Within HSE06 hybrid DFT, PbGeSi<sub>4</sub>N<sub>8</sub> in I-4 is found to have a calculated band-gap energy of 3.38 eV.
Within optB88-vdW, C10H2I2O2S2 in P21/c (at 1.5 GPa) is found to have a directional harmonic mean hole mass ⟨1/m<sub>h</sub>*⟩⁻¹ of 1.293 m_e.